Simulation summary

1. Au₂In₅ [C2/m, No. 12]: DFT (PBEsol) mean distance from the Au site to its 6 nearest neighbours 2.818 Å
2. YAuSn2S4 [P2/m]: r2SCAN meta-GGA mean distance from the Au site to its 6 nearest neighbours 2.818 Å